According to r²SCAN+rVV10, a free-standing (110) film of 8 cation layers cut from monoclinic (P21/c) HfO2 (with 3 × (O replaced by NH) on each face per 38 Å² cell) (remark: not checked against measurements; sensitive to the arrangement of H; the k-mesh can miss a band edge) has an ionisation energy (mean of both faces) of 4.69 eV, an electron affinity (mean of both faces) of 1.29 eV and a calculated band gap (counting any surface states) of 3.40 eV. According to HSE06 on r²SCAN+rVV10 geometries, a vacuum-separated Hf0.5Zr0.5O2 (001) slab containing 7 cation planes and constructed from the non-centrosymmetric orthorhombic structure (space group Pca2_1) (polar axis c, Hf and Zr in alternate planes, bare, faces named by its polarization as cut) (remark: not checked against measurements; the film left that phase as it relaxed, and what it became depends on the search; the k-mesh can miss a band edge) has an ionisation energy (polarization's positive face) of 8.17 eV, an ionisation energy (polarization's negative face) of 8.06 eV, an electron affinity (polarization's positive face) of 2.95 eV, an electron affinity (polarization's negative face) of 2.84 eV and a calculated band gap (counting any surface states) of 5.22 eV. According to r²SCAN+rVV10, a vacuum-separated ZrO2 (001) slab containing 3 cation planes and constructed from the non-centrosymmetric orthorhombic structure (space group Pca2_1) (polar axis c, with 1 × (F⁻ added on the positive face and O replaced by F on the negative face) per 27 Å² cell) (remark: the same calculation in HSE06 missed its lab check; the k-mesh can miss a band edge) has an ionisation energy (from the bulk band edge, polarization's positive face) of 6.74 eV and an ionisation energy (from the bulk band edge, polarization's negative face) of 8.11 eV.